| compound | symmetry | functional | K_0 [GPa] |
|---|---|---|---|
| TcBe4Cd3Sn8P16 | I-4 | r2SCAN | 72 |
| Ba2AlSe4 | P21/c, No. 14 | r2SCAN+rVV10 | 36 |
| Gd2NiRh | Pmc21, No. 26 | r2SCAN | 87 |
| Sc3GaN | Pm-3m, No. 221 | PBEsol | 120 |
| Hg2SeS | P3121 | r2SCAN+rVV10 | 25 |
| ZnBe3Te4 | P-43m, No. 215 | r2SCAN+rVV10 | 59 |
| Cu2ZnSnTe2Se2 | P1, No. 1 | r2SCAN | 57 |
| NiAs-type NiPb | - | r2SCAN | 102 |
| GdWO4Cl | C2/m, No. 12 | r2SCAN+U | 75 |
| Pt2Ge5 | C2/c | LDA | 133 |
| RhBiSb | P21/c, No. 14 | r2SCAN | 102 |
| Rb2SbBr5 | Pnma, No. 62 | r2SCAN+rVV10 | 16 |
| ZrIrSi | Pnma, No. 62 | r2SCAN | 216 |
| Fe2Co2Al | R-3m, No. 166 | r2SCAN | 183 |
| Mg5Pt10Si16 | F-43m, No. 216 | r2SCAN | 142 |
| MgCu6Al6 | Immm | r2SCAN | 120 |